DFT results

compound	system	method	remark	shortest N(adsorbate)-In(surface) bond length [Å]	shortest Si(adsorbate)-O(surface) bond length [Å]	minimum H-bond length, adsorbate N-H···O (H···acceptor distance) [Å]	largest-magnitude change in Si-N bond length on adsorption (signed) [Å]	largest-magnitude change in Si-H bond length on adsorption (signed) [Å]	largest-magnitude change in C-N bond length on adsorption (signed) [Å]
SiH2(NHtBu)2 adsorbed on hydroxylated bixbyite In2O3(111), with 3.4 bridging OH per nm²	coverage 0.56 per nm², intact	r²SCAN+rVV10	at best metastable, as a reacted form is lower in r2SCAN+rVV10	2.33	1.73	2.08	0.141	0.063	0.032